Computed values

AgCa2YS4 [I4/mmm] / HSE / net moment 0.00 μB per atom
Ba2S3 [I41md, #109] / r²SCAN+rVV10 / net moment 0.00 μB per atom